DFT results

OFR2 run on Ti4Pt4GeSi3 in I-42m finished: hole mass (harmonic mean over directions) = 0.713 m_e
optB86b-vdW run on BaNi3O4 in Cmmm, in the BaCu3O4 lattice finished: net magnetic moment = 0.25 μB/atom
HSE12s run on Si in C2/m finished: computed band gap = 0.77 eV; vs experimental value: Si (crystalline, Fd-3m): band gap = 1.1 eV
DFT-PBEsol run on CsI2Li in P4/nmm, under uniaxial strain of -1.5% in the [001] direction finished: computed smallest direct gap = 3.981 eV